r²SCAN predicts that the In<sub>5</sub>Co<sub>2</sub>Zr<sub>4</sub>(10-1) surface (space group P2/m) (outermost layer In, subsurface In) has a tensile surface stress averaged over directions of 0.8 N/m.